crystal  symmetry  system  theory  result
LiSrN  P4/mmm  element: Sr  PET-MAD, harmonic (on a structure that the potential relaxed and DFT didn't)  minimum optical mode frequency at Γ from a machine-learning force field (MLFF, imaginary modes negative) 203 cm-1; ML-potential frequency of the top Gamma-point phonon excluding the LO shift 620 cm-1; lowest cell-doubling zone-boundary phonon frequency (MLIP, imaginary modes shown as negative) -117 cm-1; MLIP minimum phonon frequency ω_min (negative if imaginary, otherwise 0) -117 cm-1; phonon ω_max (MLIP) 621 cm-1
Ge5Te2  P-4m2  -  r2SCAN+rVV10  ΔH_f 0.02 eV atom⁻¹
Ba3PbCl8  I4/mmm  -  r2SCAN+rVV10  ΔH_f -2.61 eV atom⁻¹
Hf3GeO8  P2  -  r2SCAN  hydrostatic piezoelectric charge coefficient 3.2 pC/N; minimum principal strain per unit electric field along the polar axis -0.3 pC/N; maximum shear-mode piezoelectric charge coefficient 67.4 pC/N; max. thickness-shear k² 34.4 %
ZrRuGe  P-62m  -  r2SCAN  average volume per atom 16.5 Å^3/atom
Zr2TcCd  P4/mmm  -  r2SCAN  superconducting gap variation over the Fermi surface (r2SCAN) 51 %; clean-limit coherence length (r2SCAN) 56 nm; defect-free London length λ_L with the r2SCAN functional 64 nm; electron–phonon coupling constant times mean square phonon energy 236 meV²; logarithmic moment ω_log of the Eliashberg spectral function at the r2SCAN level 15.2 meV
Tl3TaS4  I-43m  -  HSE06  ΔH_f -0.76 eV atom⁻¹
ScZr2S4  P2/m  -  r2SCAN  mean absorption cross section per unit volume of a small sphere in water at wavelengths from 700 to 1350 nm 11.0 μm² per μm³; mean absorption cross section per unit volume of a small sphere in water at wavelengths from 400 to 700 nm 28.9 μm² per μm³